1. YF3 (P6_3/m), calcium-for-yttrium substitution (Ca_Y): r2SCAN with HSE06 band edges (remark: further charges may be stable) E(0/-) - E_VBM 2.53 eV, E_CBM - E(0/-) 7.90 eV
2. SrZn13 (Fm-3c), neutral Zn vacancy, site 8b at 0 0 0, Zn-rich: r²SCAN formation enthalpy -0.1 eV